| Compound | Space group | observed | Method | E_form [eV atom⁻¹] |
|---|---|---|---|---|
| GaVO4 | I41md | - | r2SCAN | -2.2 |
| PbSnS₂ (lead tin sulfide) | R-3m, No. 166 | - | r2SCAN+rVV10 | -0.5 |
| ZrNb₃Sn₂C₂ (zirconium niobium tin carbide) | P3m1, No. 156 | - | PBEsol | -0.6 |
| In₄GeSiS₄ | P3m1, No. 156 | - | HSE06 | -0.5 |
| Nb₂GeAs | P-6m2, No. 187 | - | r2SCAN | -0.5 |
| MgMnSeS | P4/nmm | - | r2SCAN | -1.3 |
| rorisite (CaClF) | - | - | r2SCAN | -3.5 |
| intermetallic LiCaCd | Cmcm, No. 63 | - | r2SCAN | -0.3 |
| intermetallic KMnBi | P4/nmm, No. 129 | - | r2SCAN+rVV10 | -0.4 |
| intermetallic SrPr₂Pt₃ | Cmcm, No. 63 | - | r2SCAN+rVV10 | -1.1 |
| BaAg2Tl | P63/mmc | - | r2SCAN | -0.2 |
| Li₂PdCl₄ (lithium palladium chloride) | C2/m, No. 12 | - | r2SCAN | -1.4 |
| Y₂ON | I4₁/amd, No. 141 | - | r2SCAN | -2.6 |
| CoRu₂Ga₃Ge₂ (cobalt ruthenium gallium germanide) | P-1, No. 2 | - | PBE | -0.3 |
| Zn₂P₂S₆ | C2/m, No. 12 | - | r2SCAN | -0.5 |
| Ni3Sn-type AlLa₃ | P6₃/mmc, No. 194 | - | r2SCAN+rVV10 | -0.3 |
| intermetallic TaNi₄ | I4/m, No. 87 | - | PBE | -0.3 |
| intermetallic SrAg₂Bi₂ | P4/nmm, No. 129 | - | PBE | -0.3 |
| Zr₃NbO (zirconium niobium oxide) | Pm-3m, No. 221 | - | r2SCAN | -1.1 |
| cubic antiperovskite PbCa₃N | - | - | PBEsol | -0.8 |
| BaCuSeF | P4/nmm | - | r2SCAN+rVV10 | -2.3 |
| LaCu4PO | Cmcm | - | PBEsol | -1.1 |
| InTeBr | P2₁/c, No. 14 | - | optB86b-vdW | -0.5 |
| Al₂ScO₃N | R3m, No. 160 | - | r2SCAN | -3.0 |
| LiS₄Cl | C2, No. 5 | - | r2SCAN+rVV10 | -0.6 |
| ThCBr | C2/m, No. 12 | - | r2SCAN+rVV10 | -1.3 |
| Cs3Tl5 | R3m | - | r2SCAN+rVV10 | -0.1 |
| Th2SnC6 | P-3m1 | - | r2SCAN | -0.1 |
| PtSnTe (platinum tin telluride) | Pca2₁, No. 29 | - | r2SCAN+rVV10 | -0.6 |
| Cs₂NaVCl₆ (cesium sodium vanadium chloride) | Fm-3m, No. 225 | - | r2SCAN+rVV10 | -2.1 |
| TlAgSe (thallium silver selenide) | P4/nmm, No. 129 | TlAgSe (phase not stated): formation enthalpy -74.3 kJ/mol (298 K, EMF) | r2SCAN+rVV10 | -0.3 |
| TlAgHfTe₃ (thallium silver hafnium telluride) | P2₁/m, No. 11 | - | PBEsol | -0.5 |